First-principles data

formula, space group, functional, bulk modulus B_0 [GPa]
Nb2AgCu, P4mm, PET-MAD-S 1.6 (machine-learned potential), 140
ordered Sc0.5In0.5N, P-3m1, PET-MAD-S 1.6 (machine-learned potential), 195
Hf3RuN4, R-3m, PET-OMat-S (machine-learned potential), 266
RuCo2PtSi8, P2/m, MACE-MPA-0 (machine-learned potential), 165